Computed values

DFT-HSE06 run on Ba2CaCl6 in P-62m finished: theoretical lowest direct bandgap = 5.38 eV
DFT-r2SCAN run on NaMgBO3 in P213 finished: theoretical lowest direct bandgap = 5.50 eV